r2SCAN+SOC gives La2ScInN (P4/mmm, no. 123) a volume of 24.2 Å³/atom.
LDA predicts that NbReSeTe3 (P3m1, no. 156) (remark: doubtful: a missing or small moment may come from starting with too little spin, or none) has a magnetic moment of 0.00 μB/atom.
PBEsol predicts that AlNb4 (C2/m, no. 12) has a lowest optical phonon at the zone centre (negative if imaginary) of 107.1 cm⁻¹.
r2SCAN predicts that SiF3 (Fm-3m, no. 225) (remark: without LO-TO splitting) has a highest zone-center phonon of 677 cm-1.
PET-OMat-S (machine-learned potential) gives PtNi5 (P-6m2, no. 187) (+1.5% (0001) biaxial strain, out-of-plane dimension fixed) (remark: without LO-TO splitting) a highest zone-center phonon of 267 cm-1.
PET-MAD-S 1.6 (machine-learned potential) gives Sc5Ga3N8 (P4mm) (remark: without LO-TO splitting) a highest zone-center phonon of 725 cm-1.
PBEsol gives Zr2NbAu (P4/mmm, no. 123) (remark: doubtful) a mean Fermi velocity of 3.689 10⁵ m/s.
MACE-MPA-0 (machine-learned potential) gives CsKNaAs (P-3m1, no. 164) an elastic constant C44 of 5.97 GPa, a Poisson's ratio (Hill average) of 0.227, a longitudinal speed of sound in a polycrystal of 2.480 km/s, a transverse speed of sound in a polycrystal of 1.474 km/s and an elastic Debye temperature of 144.1 K.
r2SCAN+D3(BJ) predicts that Rb2SiP2 (Ibam) (remark: without LO-TO splitting) has a highest zone-center phonon of 486 cm-1.
HSE06 gives CuNi2AuN (P4/mmm, no. 123) (remark: without LO-TO splitting) a highest zone-center phonon of 594 cm-1.
PBEsol predicts that Cs2SrPb2Se4 (C2/m, no. 12) ((001) biaxial strain, ε = -0.5%) (remark: without LO-TO splitting) has a highest zone-center phonon of 176 cm-1.
PBEsol predicts that CsBaCl3 (P4/mbm, no. 127) (remark: doubtful) has a hole mass (harmonic mean over directions) of 2.144 m_e.
PBEsol+U predicts that GdVO4 (P4/nbm, no. 125) (ε_[110] = -3%, uniaxial) has a largest spin moment on one atom of 6.848 μB.
SCAN+rVV10 gives Nb3Ru (Fm-3m, no. 225) a volume of 16.4 Å³/atom.
vdW-DF2 gives RhSc2AlS6 (R-3) an elastic constant C33 of 97.96 GPa, an elastic constant C44 of 32.66 GPa, a highest zone-centre vibration of the computed cell of 323.9 cm⁻¹, an energy of mixing from RhAl3S6 and RhSc3S6 in the R-3 structure of 33.14 meV/atom, a Poisson's ratio (Hill average) of 0.270 and a longitudinal speed of sound in a polycrystal of 5.776 km/s.
LAK gives Ta3MoN4 (P-6m2, no. 187) a density of states within about 0.2 eV of the Fermi level of 0.384 states/eV per atom.